Simulation summary

clean (110) surface of tungsten, reaction Hf(NMe2)4 → C8H23HfN4* + H* (by C-H scission; Hf(NMe2)4 = tetrakis(dimethylamido)hafnium) at a full inhibitor layer of N,N-dimethylaniline (bound by PhNMe2 → C8H10N* + ½ H2; 2.0 per nm²), lateral cell area: 1.48 nm²
functional: optB88-vdW//r2SCAN+rVV10
remark: not checked against measurements
ETS − E(separated reactants): 0.45 eV
surface reaction barrier starting from the adsorbed state: 1.50 eV
increase in TS energy caused by the inhibitor, relative to the uninhibited surface, each at its best site: 3.37 eV
E(adsorbed products) − E(separated reactants): -0.32 eV

clean (0001) surface of ruthenium, reaction HfCl4 → HfCl3* + Cl* at a full inhibitor layer of butanoic acid (bound by nPrCOOH → C4H7O2* + ½ H2; 6.3 per nm²), lateral cell area: 1.57 nm²
functional: optB88-vdW//r2SCAN+rVV10
remark: not checked against measurements; from a constrained structure, not a true saddle; the inhibitors move aside, over an unknown barrier
ETS − E(separated reactants): 2.88 eV
surface reaction barrier starting from the adsorbed state: 3.33 eV
increase in TS energy caused by the inhibitor, relative to the uninhibited surface, each at its best site: 5.12 eV

amorphous Al2O3 with 7.2 OH per nm², reaction O-H* + AlMe2(OiPr) → O-AlMe(OiPr)* + CH4 (AlMe2(OiPr) = isopropoxodimethylaluminium) at a full inhibitor layer of bis(dimethylamino)dimethylsilane (bound by SiMe2(NMe2)2 + H* → SiC4H12N* + C2H7N; 1.8 per nm²), 1.11 nm² cell
functional: HSE06-D3(BJ)//r2SCAN+rVV10
remark: not checked against measurements; one patch of a glass that a learned potential made; the slab has a lower form
ETS − E(separated reactants): -0.89 eV
surface reaction barrier starting from the adsorbed state: 1.03 eV
increase in TS energy caused by the inhibitor, relative to the uninhibited surface, each at its best site: 1.00 eV
E(adsorbed products) − E(separated reactants): -2.79 eV
reaction energy from the separated reactants to the separated products: -2.51 eV

amorphous SiO2 with a methylated surface, used as a model of SiOCH, having 2.8 Si-CH3 and 1.4 OH per square nanometer, reaction O-[C4H12NSi]* + CoCp2 → O-Co(C5H5)* + [C4H12NSi]C5H5 (CoCp2 = bis(cyclopentadienyl)cobalt) at a full inhibitor layer of bis(dimethylamino)dimethylsilane (bound by SiMe2(NMe2)2 + H* → SiC4H12N* + C2H7N; 0.7 per nm²), lateral cell area: 1.45 nm²
functional: HSE06-D3(BJ)//r2SCAN+rVV10
remark: not checked against measurements; from a constrained structure, not a true saddle; its electronic state is in doubt; one patch of a glass that a learned potential made; the slab may have a lower form
ETS − E(separated reactants): 3.87 eV
surface reaction barrier starting from the adsorbed state: 4.55 eV